HfZnGa6 [P4/mmm] by DFT-r2SCAN → bandwidth of hyperbolic dispersion 0.00 eV, interband ε2 averaged over 800–2500 nm 88
La2MgAl3 [R-3m] by DFT-r2SCAN → bandwidth of hyperbolic dispersion 0.00 eV, interband ε2 averaged over 800–2500 nm 46
Ag6 Sn1 Sr2 [No. 164] by DFT-r2SCAN → bandwidth of hyperbolic dispersion 0.00 eV, interband ε2 averaged over 800–2500 nm 45
SrCoSi2 [Cmcm] by DFT-r2SCAN → bandwidth of hyperbolic dispersion 0.00 eV, interband ε2 averaged over 800–2500 nm 26